Calculated properties

| Compound | Space group | Functional | CIELAB lightness L* | a* | CIELAB b* | Chroma C* |
|---|---|---|---|---|---|---|
| Pd8In2S | P4/mmm | DFT (r2SCAN) | 83 | 0.00 | 5 | 5 |
| AgAl | Pmmn, #59 | DFT (r2SCAN) | 87 | -1 | -2 | 3 |
| Mg2Pd4YZn | R-3m, #166 | DFT (r2SCAN) | 81 | 1 | 15 | 15 |
| Au2GeInTe4 | I-4, #82 | r²SCAN+rVV10 | 67 | 3 | 1 | 3 |